Calculated properties

ordered Ga0.125Al0.875N [No. 8] by HSE06 -> computed bandgap energy 5.23 eV